Simulation summary

With r2SCAN, we obtain for O interstitial in amorphous In-Ga-O (In:Ga = 1:5) (charge -2, as an oxide ion, with O bonded to Ga at 1.90 Å, Ga at 1.99 Å, Ga at 2.02 Å, In at 2.12 Å) (remark: a learned potential made the glass) a highest harmonic wavenumber of the defect's atoms, with the host held of 662 cm-1 and a Bader charge of that O of -1.32 e. Calculations on O interstitial in amorphous In-Ga-O (In:Ga = 2:1) (charge -2, as an oxide ion, with O bonded to Ga at 2.00 Å, In at 2.16 Å, In at 2.16 Å, In at 2.26 Å) with r2SCAN (remark: a learned potential made the glass) yield a highest harmonic wavenumber of the defect's atoms, with the host held of 540 cm-1 and a Bader charge of that O of -1.31 e. With r2SCAN, we obtain for one added water molecule (whole or as two hydroxyls) in amorphous In-Ga oxide (In:Ga = 1:1) (charge 0, as two hydroxyls, with O bonded to In at 2.12 Å, In at 2.17 Å, and O bonded to Ga at 1.99 Å, Ga at 2.09 Å, In at 2.27 Å) (remark: a learned potential made the glass) a highest harmonic wavenumber of the defect's atoms, with the host held of 3538 cm-1 and a mean Bader charge of that O of -1.27 e. Calculations on substitutional Cl at the O site in amorphous InGaZnO₄ quenched at 270 K/ps (charge -1, as a chloride ion, with two electrons trapped near it, with Cl bonded to Ga at 2.56 Å, In at 2.65 Å, Ga at 2.67 Å, In at 2.86 Å) with r2SCAN (remark: a learned potential made the glass) yield a highest harmonic wavenumber of the defect's atoms, with the host held of 254 cm-1 and a Bader charge of that Cl of -0.68 e. With r2SCAN, we obtain for O_i in a-In-Ga-Zn-O (In:Ga:Zn = 1:1:2) (charge -2, as an oxide ion, with O bonded to Ga at 1.88 Å, Zn at 1.90 Å, Zn at 1.92 Å) (remark: a learned potential made the glass) a highest harmonic wavenumber of the defect's atoms, with the host held of 671 cm-1 and a Bader charge of that O of -1.28 e. With r2SCAN, we obtain for the O-site N dopant in amorphous InGaZnO (In/Ga/Zn = 3/1/2) (charge -1, as a nitride ion, with N bonded to In at 2.05 Å, In at 2.12 Å, In at 2.14 Å) (remark: a learned potential made the glass; in a larger cell the conduction band may take its electrons) a highest harmonic wavenumber of the defect's atoms, with the host held of 712 cm-1 and a Bader charge of that N of -1.50 e. With r2SCAN, we obtain for Cl interstitial in amorphous In-Zn-O (In:Zn = 1:1) (charge -1, as a chloride ion, with Cl bonded to Zn at 2.56 Å, In at 2.62 Å, In at 2.80 Å) (remark: a learned potential made the glass) a highest harmonic wavenumber of the defect's atoms, with the host held of 214 cm-1 and a Bader charge of that Cl of -0.67 e. With r2SCAN, we obtain for interstitial O in amorphous In-Ga-Zn oxide (In:Ga:Zn = 1:3:6) (charge -2, as an oxide ion, with O bonded to Ga at 1.82 Å, Ga at 2.04 Å, In at 2.15 Å) (remark: a learned potential made the glass) a highest harmonic wavenumber of the defect's atoms, with the host held of 666 cm-1 and a Bader charge of that O of -1.32 e. With r2SCAN, we obtain for amorphous indium zinc oxide (1:3 In:Zn) with one O replaced by N (charge -1, as a nitride ion, with N bonded to Zn at 1.92 Å, Zn at 1.94 Å, Zn at 1.94 Å, In at 2.13 Å) (remark: a learned potential made the glass) a highest harmonic wavenumber of the defect's atoms, with the host held of 601 cm-1 and a Bader charge of that N of -1.50 e. Calculations on the O-site F dopant in amorphous InGaZnO (In/Ga/Zn = 2/1/3) (charge +1, as a fluoride ion, with F bonded to Ga at 1.93 Å, Zn at 2.16 Å, Zn at 2.37 Å, In at 2.56 Å) with r2SCAN (remark: a learned potential made the glass) yield a highest harmonic wavenumber of the defect's atoms, with the host held of 380 cm-1 and a Bader charge of that F of -0.80 e. Calculations on F_i in a-In-Ga-Zn-O (In:Ga:Zn = 2:3:1) (charge -1, as a fluoride ion, with F bonded to In at 2.21 Å, In at 2.23 Å, In at 2.44 Å, In at 2.46 Å) with r2SCAN (remark: a learned potential made the glass) yield a highest harmonic wavenumber of the defect's atoms, with the host held of 367 cm-1 and a Bader charge of that F of -0.81 e. Calculations on incorporated water (one molecule, as H2O or two hydroxyls) in amorphous In-Ga-Zn-O with [In]:[Ga]:[Zn] = 3:1:1 (charge 0, as two hydroxyls, with O bonded to In at 2.15 Å, In at 2.19 Å, In at 2.23 Å, and O bonded to Ga at 2.14 Å, In at 2.25 Å, In at 2.32 Å) with r2SCAN (remark: a learned potential made the glass) yield a highest harmonic wavenumber of the defect's atoms, with the host held of 3756 cm-1 and a mean Bader charge of that O of -1.29 e. With r2SCAN, we obtain for amorphous gallium zinc oxide (5:1 Ga:Zn) with one O replaced by F (charge -1, as a fluoride ion, with two electrons trapped near it, with F bonded to Ga at 1.90 Å, Ga at 1.93 Å) (remark: a learned potential made the glass) a highest harmonic wavenumber of the defect's atoms, with the host held of 508 cm-1 and a Bader charge of that F of -0.79 e. Calculations on interstitial O in amorphous In-Ga-Zn oxide (In:Ga:Zn = 10:1:1) (charge -2, as an oxide ion, with O bonded to Ga at 1.89 Å, In at 2.09 Å, In at 2.11 Å) with r2SCAN (remark: a learned potential made the glass) yield a highest harmonic wavenumber of the defect's atoms, with the host held of 627 cm-1 and a Bader charge of that O of -1.30 e. Calculations on amorphous indium zinc oxide (1:5 In:Zn) with one O replaced by Cl (charge +1, as a chloride ion, with Cl bonded to Zn at 2.39 Å, Zn at 2.42 Å, Zn at 2.44 Å, In at 2.72 Å) with r2SCAN (remark: a learned potential made the glass) yield a highest harmonic wavenumber of the defect's atoms, with the host held of 248 cm-1 and a Bader charge of that Cl of -0.66 e. Calculations on the O-site N dopant in amorphous InGaZnO (In/Ga/Zn = 1/3/2) (charge -1, as a nitride ion, with N bonded to Ga at 1.81 Å, Zn at 1.90 Å, Zn at 1.95 Å, Zn at 2.05 Å) with r2SCAN (remark: a learned potential made the glass) yield a highest harmonic wavenumber of the defect's atoms, with the host held of 748 cm-1 and a Bader charge of that N of -1.55 e. Calculations on the O-site F dopant in amorphous InGaZnO (In/Ga/Zn = 1/4/1) (charge +1, as a fluoride ion, with F bonded to Ga at 1.93 Å, In at 2.34 Å) with r2SCAN (remark: a learned potential made the glass) yield a highest harmonic wavenumber of the defect's atoms, with the host held of 375 cm-1 and a Bader charge of that F of -0.80 e. Calculations on the O-site Cl dopant in amorphous InGaZnO (In/Ga/Zn = 4/2/3) (charge -1, as a chloride ion, with two electrons trapped near it, with Cl bonded to Zn at 2.56 Å, In at 2.58 Å, Zn at 2.82 Å) with r2SCAN (remark: a learned potential made the glass; the ion has left its site, so it's more like an interstitial near a neutral vacancy; in a larger cell the conduction band may take its electrons) yield a highest harmonic wavenumber of the defect's atoms, with the host held of 223 cm-1 and a Bader charge of that Cl of -0.70 e. With r2SCAN, we obtain for the O-site F dopant in amorphous InGaZnO (In/Ga/Zn = 4/1/1) (charge +1, as a fluoride ion, with F bonded to In at 2.15 Å, In at 2.26 Å, In at 2.52 Å) (remark: a learned potential made the glass) a highest harmonic wavenumber of the defect's atoms, with the host held of 361 cm-1 and a Bader charge of that F of -0.80 e. With r2SCAN, we obtain for O interstitial in amorphous In-Zn-O (In:Zn = 5:1) (charge -2, as an oxide ion, with O bonded to In at 2.11 Å, In at 2.12 Å, In at 2.20 Å, In at 2.25 Å) (remark: a learned potential made the glass) a highest harmonic wavenumber of the defect's atoms, with the host held of 569 cm-1 and a Bader charge of that O of -1.30 e. Calculations on amorphous gallium zinc oxide (1:2 Ga:Zn) with one O replaced by F (charge -1, as a fluoride ion, with two electrons trapped near it, with F bonded to Zn at 2.02 Å, Zn at 2.05 Å, Zn at 2.29 Å) with r2SCAN (remark: a learned potential made the glass; in a larger cell the conduction band may take its electrons) yield a highest harmonic wavenumber of the defect's atoms, with the host held of 340 cm-1 and a Bader charge of that F of -0.80 e. Calculations on the O-site N dopant in amorphous InGaZnO (In/Ga/Zn = 1/2/1) (charge -1, as a nitride ion, with N bonded to Ga at 1.88 Å, Ga at 1.89 Å, Zn at 2.05 Å, In at 2.11 Å) with r2SCAN (remark: a learned potential made the glass) yield a highest harmonic wavenumber of the defect's atoms, with the host held of 696 cm-1 and a Bader charge of that N of -1.59 e. Calculations on the nitrogen-on-oxygen substitutional defect in In₂O₃ (amorphous) (charge -1, as a nitride ion, with N bonded to In at 2.11 Å, In at 2.13 Å, In at 2.13 Å, In at 2.22 Å) with r2SCAN (remark: a learned potential made the glass) yield a highest harmonic wavenumber of the defect's atoms, with the host held of 623 cm-1 and a Bader charge of that N of -1.52 e. Calculations on F on O's site in amorphous Ga-Zn oxide (Ga:Zn = 1:5) (charge -1, as a fluoride ion, with two electrons trapped near it, with F bonded to Zn at 2.12 Å, Zn at 2.13 Å, Zn at 2.37 Å, Zn at 2.39 Å) with r2SCAN (remark: a learned potential made the glass; the ion has left its site, so it's more like an interstitial near a neutral vacancy) yield a highest harmonic wavenumber of the defect's atoms, with the host held of 288 cm-1 and a Bader charge of that F of -0.82 e. With r2SCAN, we obtain for F interstitial in amorphous In-Ga-O (In:Ga = 1:2) (charge -1, as a fluoride ion, with F bonded to Ga at 1.95 Å, In at 2.13 Å) (remark: a learned potential made the glass) a highest harmonic wavenumber of the defect's atoms, with the host held of 436 cm-1 and a Bader charge of that F of -0.79 e. With r2SCAN, we obtain for one added water molecule (whole or as two hydroxyls) in amorphous In-Zn oxide (In:Zn = 2:1) (charge 0, as two hydroxyls, with O bonded to Zn at 2.00 Å, In at 2.17 Å, In at 2.56 Å, and O bonded to Zn at 1.93 Å, Zn at 1.98 Å, In at 2.55 Å) (remark: a learned potential made the glass) a highest harmonic wavenumber of the defect's atoms, with the host held of 3172 cm-1 and a mean Bader charge of that O of -1.29 e. Calculations on incorporated water (one molecule, as H2O or two hydroxyls) in amorphous In-Ga-Zn-O with [In]:[Ga]:[Zn] = 2:1:1 (charge 0, as two hydroxyls, with O bonded to Ga at 1.99 Å, In at 2.17 Å, In at 2.49 Å, and O bonded to In at 2.04 Å, In at 2.15 Å) with r2SCAN (remark: a learned potential made the glass) yield a highest harmonic wavenumber of the defect's atoms, with the host held of 3414 cm-1 and a mean Bader charge of that O of -1.31 e. With r2SCAN, we obtain for incorporated water (one molecule, as H2O or two hydroxyls) in amorphous In-Ga-Zn-O with [In]:[Ga]:[Zn] = 3:2:1 (charge 0, as two hydroxyls, with O bonded to In at 2.19 Å, In at 2.27 Å, In at 2.38 Å, and O bonded to Ga at 1.96 Å, Ga at 2.02 Å) (remark: a learned potential made the glass) a highest harmonic wavenumber of the defect's atoms, with the host held of 3085 cm-1 and a mean Bader charge of that O of -1.32 e. With r2SCAN, we obtain for Cl_i in a-In-Ga-Zn-O (In:Ga:Zn = 1:1:4) (charge -1, as a chloride ion, with Cl bonded to Zn at 2.50 Å, Zn at 2.83 Å, In at 2.84 Å) (remark: a learned potential made the glass) a highest harmonic wavenumber of the defect's atoms, with the host held of 213 cm-1 and a Bader charge of that Cl of -0.72 e. With r2SCAN, we obtain for N on O's site in amorphous In-Ga-Zn oxide (In:Ga:Zn = 2:2:1) (charge -1, as a nitride ion, with N bonded to Ga at 1.93 Å, Zn at 1.98 Å, In at 2.16 Å, In at 2.20 Å) (remark: a learned potential made the glass) a highest harmonic wavenumber of the defect's atoms, with the host held of 624 cm-1 and a Bader charge of that N of -1.55 e. Calculations on interstitial F in amorphous Ga2O3 (charge -1, as a fluoride ion, with F bonded to Ga at 1.92 Å, Ga at 2.12 Å) with r2SCAN (remark: a learned potential made the glass) yield a highest harmonic wavenumber of the defect's atoms, with the host held of 407 cm-1 and a Bader charge of that F of -0.80 e. Calculations on the O-site Cl dopant in amorphous InGaZnO (In/Ga/Zn = 5/1/6) (charge -1, as a chloride ion, with two electrons trapped near it, with Cl bonded to Zn at 2.34 Å, Zn at 2.40 Å, In at 2.84 Å) with r2SCAN (remark: a learned potential made the glass; in a larger cell the conduction band may take its electrons) yield a highest harmonic wavenumber of the defect's atoms, with the host held of 276 cm-1 and a Bader charge of that Cl of -0.68 e.